DFT results

Crystal  Symmetry  System  Method  Remark  Work function [eV]  expt.
NTi  -  (110)-oriented surface, 8.9 Å thick film  DFT (PBEsol)  -  3.13  NTi (Fm-3m): work function 3.74 eV (approximate value)
PbSc₂  -  (10-10) film, ~9 Å thick, outermost Sc replaced by Y  WC  -  3.21  -
CoMn  Pm-3m  (110) surface, 9.9 Å film  DFT (PBE)  -  4.74  -
trigonal NiPd  P-3m1, #164  (10-10)-oriented surface, 6.9 Å thick film  DFT-LDA  -  5.31  -
W2MoGeSi5  Fmm2  (010) surface, 13.6 Å film  DFT-LDA  -  4.59  -
rock salt AsLa  Fm-3m, #225  (110)-oriented surface, 19.7 Å thick film  PW91  -  3.42  -
NiFe  -  (101) film, about 8 Å thick, with Pt for the outermost Fe  DFT (PBEsol)  -  5.38  -
orthorhombic Al₂Mg  Cmmm, #65  (010)-oriented surface, 6.3 Å thick film  DFT (PBE)  -  3.92  -
TaTi2Se6  -  P substituting for Se (next to 3 Ti) in a sheet, 16.7% P  DFT-LDA  doubtful  5.56  -
orthorhombic NbTi  Cmmm, #65  (100)-oriented surface, 9.7 Å thick film  DFT-LDA  -  3.17  -
FeB-type SiTi  Pnma, #62  (100)-oriented surface, 16.1 Å thick film  DFT (PBE)  -  2.92  -
CoNiSi4  R-3m  (11-20) surface, 3.8 Å film  DFT (PBEsol)  -  4.73  -
FeCoB  Fmmm  (110) surface, 3.6 Å film  DFT (PBE)  -  4.04  -
rhombohedral TiW₄  R-3m, #166  (0001)-oriented surface, 4.6 Å thick film  DFT (PBEsol)  -  3.91  -
Ag₂Sc  -  (001) film, ~14 Å thick, outermost Ag replaced by Au  DFT (PBE)  -  4.83  -
NiAs-type BiPt  P6₃/mmc, #194  (11-20)-oriented surface, 8.7 Å thick film  DFT (PBE)  -  4.08  -
orthorhombic Ge₂Ti  Immm, #71  (010)-oriented surface, 5.3 Å thick film  DFT (r2SCAN)  -  4.28  -
TiFe  -  (110) film, about 12 Å thick, with Ru for the outermost Fe  DFT (PBEsol)  -  4.79  -
ε-FeSi  -  (001)-oriented surface, 4.4 Å thick film  DFT (PBEsol)  doubtful  4.74  -
RuSi₃W₂Zr₃  -  (010) film, film thickness ca. 12 Å, Miller–Bravais indices {10-10} in the hexagonal parent, Pt substitution at the outermost Si positions  DFT (PBE)  -  4.12  -
tetragonal As₂CuY  P4/nmm, #129  (100)-oriented surface, 5.8 Å thick film  DFT (r2SCAN)  -  4.45  -
tetragonal P₂Ru₂Y  I4/mmm, #139  (100)-oriented surface, 8.0 Å thick film  AM05  -  3.93  -
tetragonal Pb₂Rh  I4/mcm, #140  (101)-oriented surface, 11.0 Å thick film  RPBE  -  3.62  -
rutile O₂V  P4₂/mnm, #136  (100)-oriented surface, 6.8 Å thick film  revPBE  -  5.41  O2V (P21/c): work function 4.81 eV